compound  space group  system  theory  remark  result
the reactant complex of the gas-phase protolysis NiCl2 + CH3CH2OH → Ni(CH3CH2O)Cl + HCl  -  triplet  PBE0-D3(BJ)//ωB97X-D3(BJ)  not checked against measurements  enthalpy at 298 K relative to the separated reactants -96.9 kJ/mol
one Hf adatom at the triangular-microfaceted B step of the Cu(111) surface  -  -  transition-state theory on r²SCAN+rVV10  this method missed its lab check on barriers; the adatom is metastable, as it's lower once it enters or rearranges the surface  rate per path of descending the step by a hop (25 °C) 4.2e-09 s⁻¹; rate per path of descending the step by a hop (100 °C) 5.4e-05 s⁻¹; rate per path of descending the step by a hop (250 °C) 2.6 s⁻¹; rate per path of descending the step by a hop (400 °C) 1000 s⁻¹
elementary step Ni(CH$_3$CH(CH$_3$)NCHCHNC(CH$_3$)CH$_3$)_ad → Ni_ad + CH$_3$CH(CH$_3$)NCHCHNC(CH$_3$)CH$_3$_ad on aluminum-terminated Ni$_2$Al$_3$(10$\bar{1}$1)  -  -  harmonic transition-state theory on optB88-vdW//rev-vdW-DF2  the same calculation in rev-vdW-DF2 missed its lab check on barriers  log10 of the forward rate constant in s⁻¹ (200 °C) 7.8; log10 of the forward rate constant in s⁻¹ (300 °C) 8.7; log10 of the forward rate constant in s⁻¹ (400 °C) 9.3; log10 of the backward rate constant in s⁻¹ (300 °C, per site at unit coverages) 4.2
Ru(10-10) with 1.1 F per nm² on its terrace  -  etch step *RuO3 + *F → RuO3F(g) (the Ru is an adatom, and takes F from the terrace), 0.92 nm² cell  RPBE//r²SCAN+rVV10  not checked against measurements; its electronic state is in doubt; r2SCAN+rVV10's magnetism here may be an artefact  activation barrier (from the start of the path) 0.29 eV; reverse barrier (from the adsorbed products) 0.09 eV
amorphous In-Ga-Zn-O (In:Ga:Zn = 2:1:3)  -  In atom (with a share of the trapped electrons; neighbours O at 2.06, 2.19, 2.30 and 2.64 Å; nearest metal In at 2.73 Å; 1.56 Å from the defect) at an O vacancy with one H 2.2 Å away (charge -1; as H on metal; the missing O was bonded to 1 Ga and 2 Zn; the metals nearest to the vacant site are In at 1.6 Å, In at 1.8 Å, Ga at 2.5 Å, Zn at 2.6 Å and Zn at 3.2 Å)  HSE06 ΔSCF on r²SCAN geometries  not checked against measurements; a learned potential made the glass; the structure isn't a minimum in HSE06; metals trap two of the electrons, and in HSE06 such forms are almost never as stable as charge +1; includes a lasting rearrangement of the glass; without the cell's charged background, about 0.2 eV higher per unit of positive charge  core-level In 3d binding-energy shift (relative to its element's mean in the defect-free film) -0.10 eV
c-BAs  -  beryllium incorporated on the boron sublattice (Be$_\text{B}$), charge -1, atom: B with 4 As at 2.06 to 2.08 Å, 3.4 Å from the defect  HSE06 ΔSCF on r²SCAN geometries  such values missed their lab check, which had only other elements; one k-point can split like atoms by about 0.3 eV  core-level B 1s binding-energy shift (relative to the perfect crystal) -0.45 eV
a layer of atomic H on the Sc-terminated ScSi(010) surface  -  axes c < a < b, 10.3 H atoms/nm²  BEEF-vdW on rescaled rev-vdW-DF2 geometries  the same calculation in rev-vdW-DF2 missed its lab check on pure metals  mean adsorption energy per H atom (H taken from gaseous ½ H2, negative if exothermic) -0.01 eV
monoclinic HfO2  P21/c  interstitial C  DD-RSH-CAM  -  distance from the C atom to its nearest neighbour, O (charge -2) 1.39 Å
AlN  -  calcium incorporated on the aluminum sublattice complexed with germanium incorporated on the aluminum sublattice (Ca$_\text{Al}$–Ge$_\text{Al}$), lowest formation energy configuration for each q  HSE06  the pair may not be bound; not checked against measurements  transition level above the valence band top at a hydrostatic volume change of -1.5% (0/-2) 5.179 eV; transition level above the valence band top at a hydrostatic volume change of +1.5% (0/-2) 4.999 eV; transition level above the valence band top at -2% biaxial strain in the (001) plane (0/-2) 5.306 eV; transition level above the valence band top at +2% biaxial strain in the (001) plane (0/-2) 4.828 eV; transition level above the valence band top at -1% strain under uniaxial stress along [100] in the most favourable orientation (0/-2) 5.133 eV; transition level above the valence band top at +1% strain under uniaxial stress along [100] in the most favourable orientation (0/-2) 5.042 eV
Na_Ti in a-Ru$_{50}$Ti$_{50}$  -  unweighted average over sites  r2SCAN  this method missed its lab check; a learned potential made the glass; other atoms move most in some hops; some hops don't start from their lowest state; only 1 site gave a value; sites were chosen for an easy hop of the host's atom  activation energy of the vacancy hop relative to Ti's own (barrier difference less binding) -0.99 eV
Mn-for-Ru substitution at the Σ7 (321)[$\bar{1}$11] STGB of CsCl-type RuAl  -  one impurity atom per 1.00 nm²  r2SCAN  not checked against measurements  segregation energy from a substitutional site in bulk RuAl (negative if bound) (most stable site) -0.17 eV
bond-breaking step MoF$_6$* → MoF$_5$* + F* on aluminum-precovered molybdenum (110), 14.3 Al nm⁻²  -  slab area 1.12 × 10⁻¹⁴ cm² per cell  optB88-vdW//rev-vdW-DF2  the same calculation in rev-vdW-DF2 missed its lab check on clean surfaces' barriers; the saddle is mainly another motion than the bond's breaking  energy of the transition state relative to the gas-phase reactant -3.54 eV